Simulation summary

Al5O6(BO3) in Cmc21, at 600 K by r²SCAN -> κ_lat 4.8 W/m-K, lattice thermal conductivity without isotope scattering 4.9 W/m-K, lattice thermal conductivity at a crystallite size of 100 nm 3.8 W/m-K, lattice thermal diffusivity 1.5 mm²/s, volumetric heat capacity at constant volume 3.24 MJ/(m³ K), heat-capacity-weighted anharmonic linewidth-to-frequency ratio in percent 2.6